DFT results

AlNbO<sub>4</sub> (space group Cmmm) | MACE-MPA-0+D3(BJ) (machine-learned potential) | lowest Γ-point phonon frequency excluding acoustic modes (imaginary reported as negative): 50.19 cm⁻¹
ScNbSn (space group P4/nmm) | MACE-MPA-0 (machine-learned potential) | lowest Γ-point phonon frequency excluding acoustic modes (imaginary reported as negative): 72.39 cm⁻¹
Mg<sub>2</sub>CdZn<sub>3</sub>O<sub>6</sub> (space group P3m1) | PBEsol | lowest Γ-point phonon frequency excluding acoustic modes (imaginary reported as negative): 61.93 cm⁻¹ | mean electronic dielectric constant ε<sub>∞</sub>: 4.830 | long-wavelength refractive index n<sub>∞</sub> averaged over polarisation directions: 2.198
SrMg<sub>2</sub>Bi<sub>2</sub> (space group I4/mmm), +2% biaxial strain in the (001) plane, other dimensions held | PBEsol | lowest Γ-point phonon frequency excluding acoustic modes (imaginary reported as negative): 45.80 cm⁻¹